First-principles data

Sc2AsSe in R-3m, (11-20) surface, 3.8 Å film / HSE06 / computed band-gap energy: 0.00 eV
Ga4AlN2P3 in #160, (11-20) face, 3.6 Å film / HSE12s / computed band-gap energy: 3.20 eV
InGaS2Se in Cmc21, sheet, 2 layers / HSEsol / computed band-gap energy: 2.63 eV
CaCo2Si2 in #139, (100) face, 11.5 Å film / LDA / computed band-gap energy: 0.00 eV
ScAuSn in #186, (10-10) face, 7.8 Å film / HSE06 / computed band-gap energy: 0.00 eV
Zr8Cu in #139 / HSE06 / computed band-gap energy: 0.00 eV
Y6Lu2O in #225 / r²SCAN+rVV10 / computed band-gap energy: 0.00 eV
L21 ScPt2In / HSE06 / computed band-gap energy: 0.00 eV